Computed values

Compound, Space group, Theory, Average volume per atom [Å^3/atom]
Cu3AgAl3, #1, EAM (force field), 15.0
MgInSnBi, #99, PET-MAD-S 1.6 (machine-learned potential), 26.5